Simulation summary

We ran RPBE on a single Ru adatom on Co(0001) with Ag in a quarter of its top layer (remark: the added element's arrangement is assumed) and found that its shortest adatom–Co bond length at the global-minimum site is 2.40 Å, its height above the topmost atom of the clean surface at the most stable adsorption site is 1.05 Å, its q$_{Bader}$ at the most stable adsorption site is -0.16 e and its adatom local spin magnetic moment, magnitude, by Hirshfeld analysis at the energetically most favourable site is 1.89 μB.